r²SCAN predicts that orthorhombic molybdenum monoboride (+3.6% (100) biaxial strain) has a longest Mo–neighbour distance in the first coordination sphere of 2.621 angstrom and a relative change in the (100) interplanar spacing of -2.233 %.

DFT-LDA gives V₂Nb₃N₅ in P-6m2 an electronic density of states near the Fermi level (within about 0.2 eV) of 0.173 states/eV per atom.